Calculated properties

We ran r2SCAN+rVV10 on Mg- and W-codoped o-HfO<sub>2</sub> (Pca2₁), Mg at 3.12% and W at 3.12% of the cation sublattice (zero stress, one Hf<sub>30</sub>MgWO<sub>64</sub> special quasirandom structure (SQS)) (remark: not checked against measurements) and found that its polycrystalline bulk modulus in the Hill approximation is 217 GPa and its Hill-averaged shear modulus is 116 GPa.
When vacancy-compensated Ho-doped Pca2₁ ZrO<sub>2</sub>, Ho on 6.25% of cation sites and vacancies on 1.56% of O sites (zero stress, one Zr<sub>30</sub>Ho<sub>2</sub>O<sub>63</sub> special quasirandom structure (SQS)) is calculated with HSE06 (remark: not checked against measurements), the polycrystalline bulk modulus in the Hill approximation is 203 GPa and the Hill-averaged shear modulus is 99 GPa.